Calculated properties

With PBE+U, we obtain for MnVCrO4 [No. 15] a net spin moment of 0.0 μB per atom.
Calculations on Zr2N2O [No. 12] with WC (remark: doubtful: it includes the strain energy of another functional's geometry) yield an energy difference ΔE with respect to the P21/m phase of -46.09 meV atom⁻¹.
Calculations on Ta2O5 [No. 25] (biaxial ε∥ = -3%, (001) plane) with PET-OMAD-S+D3(BJ) (machine-learned potential) yield a strain energy Es of 25.27 meV atom⁻¹ and an average in-plane stress (tensile positive) of -11.14 GPa.
With DFT-PBEsol, we obtain for ZnAl2SiO6 [No. 123] a formation enthalpy of -1.4 eV atom⁻¹.
With DFT-PBEsol, we obtain for Ta3Zr2NbN3 [No. 8] (biaxial ε∥ = +1%, (001) plane) a mean atomic volume of 14 Å3/atom.
With DFT-PBE, we obtain for GeSiO4 [No. 216] (remark: doubtful) a hole eff. mass (directional harmonic avg.) of 1.736 m_e.
With DFT-PBEsol, we obtain for L11 CuPt an average DOS within approximately ±0.2 eV of the Fermi level of 0.443 states/eV per atom and an average vF of 7.156 10⁵ m/s.
Calculations on GaAlP2 [P3m1] with GFN1-xTB (tight binding) yield a Voigt–Reuss–Hill shear modulus of 36.51 GPa, an E_Hill of 93.00 GPa, a single-crystal elastic constant C11 of 121.9 GPa, a single-crystal elastic constant C12 of 48.12 GPa, a single-crystal elastic constant C13 of 32.53 GPa and a single-crystal elastic constant C33 of 145.8 GPa.
Calculations on fcc Ga with r²SCAN+D3(BJ) yield an average DOS within approximately ±0.2 eV of the Fermi level of 0.359 states/eV per atom and an average vF of 17.07 10⁵ m/s.
Calculations on NbHfS4 [No. 164] with r²SCAN+D3(BJ) yield a mean atomic volume of 21 Å3/atom.
With DFT (LDA), we obtain for In5S5Cl [P21/m] (+0.75% biaxial strain in the (001) plane) a calculated lowest direct band-gap energy E_dir of 1.194 eV.
Calculations on Na4Br3Cl [No. 221] (biaxial ε∥ = +2%, (001) plane) with DFT-PBEsol yield a CBM effective mass of 0.33 m_e.